| compound | space group | case | functional | result |
|---|---|---|---|---|
| trigonal GeSi2 | P3m1 | - | r2SCAN+SOC | formation energy 0.01 eV per atom |
| monoclinic In2Al2PAs3 | C2/m | +3.6% (001) biaxial strain | BLYP | density of states within about 0.2 eV of the Fermi level 0.417 states/eV per atom |